We ran r2SCAN on O-site N complexed with the O vacancy in orthorhombic HfO2 [Pca2_1, #29] (lowest-energy configuration for each charge state) (remark: not checked against measurements) and found that its relaxation volume at charge -1, Fermi level at the top of the valence band is 0.5 Å³, its relaxation volume in charge state -1 with the Fermi level at the conduction band minimum is -1.3 Å³, its dE_f/dε_∥ ((001) biaxial strain, tension positive, charge state -1, E_F = E_VBM) is -36 meV/% and its strain coefficient of the formation energy for uniaxial stress along [100], tension positive, charge state q = -1, E_F = VBM is 13 meV/%. When a Cu interstitial in corundum (Al2O3) (lowest-energy configuration for each charge state) is calculated with HSE06 (remark: not checked against measurements), the relaxation volume at charge +1, Fermi level at the top of the valence band is 10.7 Å³, the relaxation volume in charge state +1 with the Fermi level at the conduction band minimum is 19.0 Å³, the dE_f/dε_∥ ((001) biaxial strain, tension positive, charge state +1, E_F = E_VBM) is -86 meV/% and the strain coefficient of the formation energy for uniaxial stress along [100], tension positive, charge state q = +1, E_F = VBM is -30 meV/%. When Ga-site B complexed with a H interstitial in wurtzite GaN (lowest-energy configuration for each charge state) is calculated with r2SCAN (remark: not checked against measurements), the relaxation volume at charge +1, Fermi level at the top of the valence band is -4.4 Å³, the relaxation volume in charge state +1 with the Fermi level at the conduction band minimum is 1.4 Å³, the dE_f/dε_∥ ((001) biaxial strain, tension positive, charge state +1, E_F = E_VBM) is -1 meV/%, the strain derivative of the defect formation energy for uniaxial stress along [100] (tensile strain positive), charge state +1, E_F at the VBM, minimum over defect orientations is -41 meV/% and the max. dE_f/dε over orientations (uniaxial stress ∥ [100], tensile ε > 0, q = +1, E_F = E_VBM) is 82 meV/%. We ran DD-r²SCAN on Si-site Ag in β-Si3N4 (lowest-energy configuration for each charge state) (remark: not checked against measurements) and found that its relaxation volume at charge -2, Fermi level at the top of the valence band is 14.5 Å³ and its relaxation volume in charge state -2 with the Fermi level at the conduction band minimum is 10.0 Å³. When Al-site Mg in B2 NiAl is calculated with RPBE (remark: not checked against measurements), the V_rel is 3.8 Å³, the strain derivative of the formation energy under tensile biaxial strain in the (001) plane is -24 meV/% and the formation energy change per unit tensile strain under [100] uniaxial stress is -7 meV/%. When B on Si's site next to interstitial Mn in diamond cubic Si [Fd-3m] (in its lowest form at each charge) is calculated with DD-r²SCAN, the relaxation volume in charge state 0 is -10.8 Å³, the minimum dE_f/dε over defect orientations for biaxial tensile strain in the (001) plane, charge state 0 is 71 meV/%, the largest (most positive or least negative) strain derivative of the formation energy among defect orientations, (001) biaxial tension, q = 0 is 91 meV/%, the rate of change of the formation energy with uniaxial-stress tensile strain along [110], q = 0, lowest value over orientations is 22 meV/% and the rate of change of the formation energy with uniaxial-stress tensile strain along [110], q = 0, highest value over orientations is 51 meV/%. When a substitutional In dopant in face-centered cubic Pt is calculated with RPBE (remark: the same calculation in PBEsol missed its lab check), the V_rel is 4.0 Å³, the strain derivative of the formation energy under tensile biaxial strain in the (111) plane is -43 meV/% and the formation energy change per unit tensile strain under [100] uniaxial stress is -10 meV/%. We ran r2SCAN on Mg-site Fe in B1 MgO (lowest-energy configuration for each charge state) (remark: not checked against measurements) and found that its relaxation volume at charge -1, Fermi level at the top of the valence band is 4.7 Å³ and its relaxation volume in charge state -1 with the Fermi level at the conduction band minimum is -5.1 Å³. We ran HSE06 on Al-site Ge in rhombohedral LaAlO3 [R-3c, #167] (lowest-energy configuration for each charge state) (remark: rough, as the host's stress is far from linear; not checked against measurements) and found that its relaxation volume at charge +1, Fermi level at the top of the valence band is 1.6 Å³, its relaxation volume in charge state +1 with the Fermi level at the conduction band minimum is 0.2 Å³, its dE_f/dε_∥ ((001) biaxial strain, tension positive, charge state +1, E_F = E_VBM) is -35 meV/% and its strain coefficient of the formation energy for uniaxial stress along [100], tension positive, charge state q = +1, E_F = VBM is -8 meV/%. We ran HSE06 on Zr on In's site next to a vacancy of In in bixbyite In2O3 [Ia-3] (in the lowest form on its migration path) (remark: a rival form or path lies close; not checked against measurements) and found that its relaxation volume at charge -2, Fermi level at the top of the valence band is 5.7 Å³ and its relaxation volume in charge state -2 with the Fermi level at the conduction band minimum is -6.2 Å³. When Si-site C in orthorhombic PtSi [Pnma, #62] is calculated with PBEsol (remark: the crystal distorts easily, so it may depend on the cell), the relaxation volume in a 192-site supercell is -4.6 Å³, the d_min(defect–Pt) is 2.11 Å, the Δr(C), displacement of the defect atom from the site centre is 0.26 Å and the QTAIM charge of the C defect atom is -0.40 e. When an Al interstitial in cubic C [Fd-3m, #227] (in the most stable geometry along its diffusion pathway) is calculated with r2SCAN (remark: this method missed its lab check), the relaxation volume at charge +3, Fermi level at the top of the valence band is 14.7 Å³ and the relaxation volume in charge state +3 with the Fermi level at the conduction band minimum is 17.2 Å³.